At the DFT-r2SCAN level, CdB2GeO6 (space group R-3, #148) shows a unit cell dimension a of 4.695 Å and a c lattice constant of 15.23 Å.

At the DFT-r2SCAN level, Au3In4 (space group I-43d) shows a unit cell dimension a of 8.479 Å.

At the DFT-PBEsol level, substitutional hafnium on the scandium site (HfSc) in Sc2CdSe4 (space group I4_1/amd, #141) (1 out of 8) shows a unit cell dimension a of 7.901 Å, a c lattice constant of 11.15 Å, an average bond length at the dopant site (6 nearest neighbors) of 2.667 Å and a relative change in volume per atom of -0.089 %.

At the DFT-r2SCAN level, substitutional iodine on the chlorine site (ICl) (next to 1 Cu) in Cs2PdCuCl6 (space group I4/mmm, #139) (1 out of 24) shows a unit cell dimension a of 7.155 Å, a c lattice constant of 10.25 Å, a mean distance between the dopant and the closest atom of 2.589 Å and a relative change in volume per atom of 2.321 %.

At the DFT-PBEsol level, TiRhCoSn (space group F-43m, #216) (remark: not the ground state) shows a unit cell dimension a of 6.163 Å, a density of 9.318 g/cm3, a nearest-neighbor distance averaged over all atoms of 2.669 Å and a smallest interatomic separation of 2.669 Å.

At the DFT-r2SCAN level, substitutional sulfur on the oxygen site (S_O) in rutile VO2 (1 out of 16) shows a unit cell dimension a of 4.817 Å, a c lattice constant of 2.880 Å, an average bond length at the dopant site (3 nearest neighbors) of 2.352 Å and a relative change in volume per atom of 13.07 %.

According to DFT-r2SCAN, substitutional silicon on the selenium site (SiSe) (site 1 of 3) in Ag3PSe4 (space group Pmn2_1, #31) (12.5% Si doping) has a unit cell dimension a of 7.747 Å, a lattice parameter b of 7.437 Å, a c lattice constant of 6.624 Å, a mean distance between the dopant and the closest atom of 2.310 Å and a relative change in volume per atom of -2.214 %.

According to DFT-PBEsol, a (100)-oriented slab of Y2AuSi2 (roughly 10 angstroms thick, using the ordered phase's crystallographic axes) has a unit cell dimension a of 4.276 Å, a lattice parameter b of 6.782 Å, a nearest-neighbor distance averaged over all atoms of 2.656 Å and a thickness t measured between outermost atomic centres of 8.946 Å.

According to DFT-r2SCAN, substitutional lanthanum on the strontium site (LaSr) in SrPt2Zn3 (space group P6/mmm, #191) (1 out of 6) has a unit cell dimension a of 5.558 Å, a c lattice constant of 4.105 Å, an average bond length at the dopant site (18 nearest neighbors) of 3.355 Å and a relative change in volume per atom of -0.197 %.

According to DFT-r2SCAN, ordered Hf0.25Ti0.75O2 (space group C222, #21) has a unit cell dimension a of 5.415 Å, a lattice parameter b of 9.851 Å and a c lattice constant of 5.422 Å.

According to DFT-r2SCAN, substitutional lanthanum on the yttrium site (LaY) (next to 6 S) in Y6Se2S3 (space group C2/m, #12) (1 out of 18) has a unit cell dimension a of 6.822 Å, a lattice parameter b of 3.940 Å, a c lattice constant of 19.69 Å, an average bond length at the dopant site (6 nearest neighbors) of 2.884 Å and a relative change in volume per atom of 1.184 %.

According to DFT-r2SCAN, Ti2WMoC3 (space group P1, #1) has a unit cell dimension a of 3.041 Å, a lattice parameter b of 5.257 Å and a c lattice constant of 5.261 Å.

According to DFT-r2SCAN, P substituting for Se (site 1 of 2) in Pd5Se4 (space group P21/c) (1 in 16) has a unit cell dimension a of 6.655 Å, a lattice parameter b of 4.630 Å, a c lattice constant of 11.15 Å, an average bond length at the dopant site (4 nearest neighbors) of 2.330 Å and a relative change in volume per atom of -0.826 %.

At the DFT-r2SCAN level, substitutional phosphorus on the selenium site (PSe) (site 2 of 3) in Cd5HgSSe5 (space group R3, #146) (1 out of 20) shows a unit cell dimension a of 7.451 Å, a c lattice constant of 21.11 Å, an average bond length at the dopant site (4 nearest neighbors) of 2.497 Å and a relative change in volume per atom of -0.562 %.

At the DFT-r2SCAN level, substitutional germanium on the silicon site (GeSi) in Hf3Si2 (space group P4/mbm, #127) (1 out of 12) shows a unit cell dimension a of 7.010 Å, a c lattice constant of 3.665 Å, an average bond length at the dopant site (9 nearest neighbors) of 2.758 Å and a relative change in volume per atom of 0.371 %.

According to DFT-r2SCAN, Ti8C2N3 (space group C2/m) has a unit cell dimension a of 10.48 Å, a lattice parameter b of 6.044 Å, a c lattice constant of 5.174 Å, a density of 4.841 g/cm3, a nearest-neighbor distance averaged over all atoms of 2.083 Å and an angle β between the conventional lattice vectors a and c of 110.0 degrees.